Simulation summary

| Crystal | Space group | System | Functional | Computed lowest direct bandgap [eV] |
|---|---|---|---|---|
| Ge3Hf3N8 | P-6 | -2% equibiaxial strain in (0001) | DFT-PBEsol | 1.436 |
| Na2BaMgP2O8 | P-3 | -2.25% biaxial strain in the (0001) plane, other dimensions held | revPBE | 5.806 |